Q: What does BEEF-vdW give for SrCa2Mg2Ga2(11-20) surface [R-3m] (9.7 Å film)?
A: The density of states within about 0.2 eV of the Fermi energy is 0.612 states/eV per atom.

Task: estimate the HSE06 result for the (100) surface of EuCuOSe [P4/nmm] (7.8 Å film).
Answer: total magnetic moment per atom 1.5 μ_B/atom

Task: estimate the HSE12s result for Ti2PtSiGe [Pmc21].
Answer: volume 15 Å³ per atom

Task: estimate the PBEsol result for a neutral Y vacancy in Y2ZrInO [P4/mmm] (30-atom cell, from the pure elements).
Answer: defect formation enthalpy ΔHf 1.6 eV

Task: estimate the optPBE-vdW result for tungsten on the titanium site (site 2 of 2) in Ti3NbGe8 [C222] (1 in 6).
Answer: density of states within about 0.4 eV of the Fermi energy 0.401 states/eV per atom

Task: estimate the HSE06 result for a (010) slab of BaV2O6 (barium metavanadate) [P21/c] (5.3 Å film).
Answer: computed bandgap 4.2 eV

Task: estimate the vdW-DF2 result for the (100) surface of Ti4NbGa3 [I4/mmm] (10.9 Å film).
Answer: density of states within about 0.2 eV of the Fermi energy 0.918 states/eV per atom

Task: estimate the HSE06 result for Co2Ga2Ge(10-10) surface [P-3m1] (10.2 Å film).
Answer: density of states within about 0.2 eV of the Fermi energy 0.493 states/eV per atom